Computed values

DFT-r2SCAN gives B12 Ba1 Mg1 (Fm-3m) an E_f of -0.25 eV atom⁻¹.
DFT-r2SCAN predicts that Ir2ZrAl (P4/mmm) has an E_f of -0.98 eV atom⁻¹.
DFT-r2SCAN predicts that Sc3 Y1 Zn2 (Pmc21) has an E_f of -0.27 eV atom⁻¹.
DFT-r2SCAN gives ordered Fe3Ga0.5Al0.5 (P4/mmm) an E_f of -0.15 eV atom⁻¹.
DFT-r2SCAN predicts that RbFeU2S4 (Cmcm) has an E_f of -1.54 eV atom⁻¹.
DFT-r2SCAN predicts that F6 Li2 Tc1 (P42/mnm) has an E_f of -2.84 eV atom⁻¹.
DFT-r2SCAN predicts that Al1 Ir1 Ti1 V1 (F-43m) has an E_f of -0.88 eV atom⁻¹.
r2SCAN+rVV10 gives C24H28I2N4Pd (P-1) an E_f of -0.06 eV atom⁻¹.
r2SCAN+rVV10 predicts that Bi1 Fr1 Hg1 Te3 (Cmcm) has an E_f of -0.56 eV atom⁻¹.
DFT-r2SCAN gives O12 P3 Sn4 (R3c) an E_f of -1.93 eV atom⁻¹.
DFT-r2SCAN gives Al1 Ga2 Rh1 Sc3 Sn2 (Amm2) an E_f of -0.72 eV atom⁻¹.
DFT-r2SCAN predicts that Ca3 In1 Zn2 (Cmmm) has an E_f of -0.35 eV atom⁻¹.
DFT-r2SCAN gives Cr1 S4 Zr2 (C2/m) an E_f of -1.58 eV atom⁻¹.
DFT-r2SCAN predicts that As1 Na3 S4 (P-421c) has an E_f of -0.93 eV atom⁻¹.
DFT-r2SCAN predicts that Cu1 Pd6 Zn2 (P42/mnm) has an E_f of -0.35 eV atom⁻¹.
DFT-r2SCAN predicts that Rb3Tl3SnO8 (R-3m) has an E_f of -1.28 eV atom⁻¹.
DFT-r2SCAN predicts that Ba1 Cu3 O12 Rh4 (Im-3) has an E_f of -1.09 eV atom⁻¹.
DFT-r2SCAN predicts that Al1 Au6 Ti2 (P42/mnm) has an E_f of -0.39 eV atom⁻¹.
r2SCAN+rVV10 predicts that Gd1 P1 S2 Se2 (P-1) has an E_f of -1.10 eV atom⁻¹.
DFT-r2SCAN gives Cu6 Sc2 Zn1 (P-3m1) an E_f of -0.17 eV atom⁻¹.
DFT-r2SCAN predicts that Si4 Y3 (Cmcm) has an E_f of -0.76 eV atom⁻¹.
As measured, CrB2 (P6/mmm) has a formation enthalpy of -129.8 kJ/mol (hexagonal). DFT-r2SCAN predicts that AlB2-type CrB2 has an E_f of -0.35 eV atom⁻¹.
r2SCAN+U predicts that Br6 Cs1 Sr1 U1 (P-31c) has an E_f of -2.07 eV atom⁻¹.
DFT-r2SCAN gives Mg7Al (I4/mmm) an E_f of 0.02 eV atom⁻¹.